According to HSE06-D3(BJ)//r2SCAN+rVV10, H2 adsorbed on amorphous MoO3 with 4.1 OH per nm² (a model of molybdenum's native oxide), carrying the product of Ru(cymene)(chd) → Ru(cymene)* + chd (1.46 nm² cell) (remark: not checked against measurements; includes a rearrangement of the surface; one patch of a glass that a learned potential made; the precursor's own reaction is doubtful) has a molecular adsorption energy (negative if bound) of -0.73 eV.
According to transition-state theory on optB88-vdW//r2SCAN+rVV10, tricarbonyl(trimethylenemethane)ruthenium adsorbed on a full inhibitor layer of (tert-butyl)(dimethylamino)dimethylsilane (bound by SiMe2(tBu)(NMe2) + H* → SiC6H15* + C2H7N; 0.7 per nm²) on methylated amorphous SiO2 (a model of SiOCH), with 2.8 Si-CH3 and 1.4 OH per nm² (1.45 nm² cell) (remark: not checked against measurements; one patch of a glass that a learned potential made; the slab may have a lower form; with estimated vibrations) has a log10 of the first-order rate constant for molecular desorption in s⁻¹ at 150 °C of 9.7, a log10 of the first-order rate constant for molecular desorption in s⁻¹ at 250 °C of 11.2 and a log10 of the first-order rate constant for molecular desorption in s⁻¹ at 350 °C of 12.2.